Simulation summary

PBEsol on r2SCAN+rVV10 geometries predicts that a short-circuited TiN(111)/Hf0.5Zr0.5O2(001)/TiN(111) capacitor with a polar Pca2_1 film and Ti-terminated electrodes (8 cation planes thick, ordered alloy, rock-salt TiN strained to fit the film, abrupt single-domain model, polarization counted from cubic fluorite, with Nb in place of all the outermost cations and 1/2 O added for each outermost cation at its top interface, polarized toward the top interface) (remark: not checked against measurements; the reference film became distorted at an interface) has an electron barrier shift ΔΦ_e at the upper interface (nonstoichiometric minus stoichiometric) of 0.82 eV.
TASK on r2SCAN+rVV10 geometries predicts that (111)-oriented polar orthorhombic Hf0.5Zr0.5O2 (space group Pca2_1) between short-circuited (0001)-oriented ruthenium electrodes (6 cation planes thick, ordered alloy, hcp Ru strained to fit the film, abrupt single-domain model, polarization counted from cubic fluorite, with Mg in place of all the outermost cations and 1 O removed for each outermost cation at its top interface, polarized away from the top interface) (remark: not checked against measurements) has an electron barrier shift ΔΦ_e at the upper interface (nonstoichiometric minus stoichiometric) of 1.14 eV.